We ran ωB97M(2)//PBE0-D3(BJ) on the gas-phase reaction Zn(acac)2(thf) → Zn(acac)2 + THF (acac: acetylacetonato, thf: tetrahydrofuran) (remark: not checked against measurements) and found that its bond strength as the dissociation enthalpy at T = 298 K is 27.3 kJ mol⁻¹.
We ran PBE0-D3(BJ) on the gas-phase reaction ScCp2Cl → ScCp2 + Cl (remark: not checked against measurements) and found that its bond strength as the dissociation enthalpy at T = 298 K is 480.7 kJ mol⁻¹ and its ΔS of reaction at T = 298 K and p = 1 bar is 143 J/(mol K).
We ran ωB97M(2)//PBE0-D3(BJ) on the gas-phase reaction Ru(CO)4(CNMe) → Ru(CO)4 + CNMe (CNMe: methyl isocyanide) (remark: this method missed its lab check) and found that its bond strength as the dissociation enthalpy at T = 298 K is 166.0 kJ mol⁻¹.
When the gas-phase reaction Ti(NMe2)2(OH)2 → Ti(NMe2)(OH)2 + NMe2 is calculated with r²SCAN-D4//PBE0-D3(BJ) (remark: not checked against measurements), the bond strength as the dissociation enthalpy at T = 298 K is 300.0 kJ mol⁻¹.